Simulation summary

At the r2SCAN+rVV10 level, an O atom (bonded to H, and to Si of the surface; donating an H bond to O) of intact adsorbed OH on amorphous SiO2 with 4.1 OH per nm² (coverage 0.69 per nm²) (remark: one small patch, and a learned potential made the glass; the surface is metastable, as it has a lower form; a bond of the surface opens) shows a bond length O-H of 0.97 Å, a bond length O-Si (to the surface) of 1.60 Å, a hydrogen-bond length from H to its acceptor (donated to O) of 1.80 Å and a height above the adsorbate-free surface's top heavy atom of -0.4 Å.
At the r2SCAN+rVV10 level, an O atom (in AlClHO; bonded to H and Al, and to Hf of the surface) of the adsorbed product of the step O-AlMeCl* + H2O → O-AlCl(OH)* + CH4 (earlier: AlMe2Cl monomer binds at O-H and loses Me as CH4) on HfO₂(1̄11) (monoclinic, hydroxylated, 2.3 terminal OH nm⁻² + 2.3 bridging OH nm⁻²) (areal coverage of 0.76 per square nanometer) (remark: the product may have lower forms) shows a bond length O-H of 0.96 Å, a bond length O-Al of 1.78 Å, a bond length O-Hf (to the surface) of 2.23 Å and a height above the adsorbate-free surface's top heavy atom of 0.6 Å.
According to r2SCAN+rVV10, an O atom (bonded to H and C; donating an H bond to O) of intact adsorbed acetylacetone (enol) on clean Si(111) 2×2, adatom/rest-atom reconstructed (areal coverage of 0.65 per square nanometer) (remark: the real surface's full reconstruction is left out; at best metastable, as a reacted form is lower) has a bond length O-H of 0.97 Å, a bond length O-C of 1.42 Å, a hydrogen-bond length from H to its acceptor (donated to O) of 1.95 Å and a height above the adsorbate-free surface's top heavy atom of 1.3 Å.
According to r2SCAN+rVV10, a surface O atom (bonded to H and Ti, and to Hf of the adsorbate; 0.5 Å above the adsorbate-free surface's top heavy atom) beside intact adsorbed HfI4 on hydroxylated anatase TiO₂(001) slab with 4.7 terminally bound OH per nm² of surface (areal coverage of 0.78 per square nanometer) (remark: the real surface's full reconstruction is left out) has a bond length O-H of 0.96 Å, a bond length O-Ti of 2.03 Å and a bond length O-Hf (to the adsorbate) of 2.07 Å.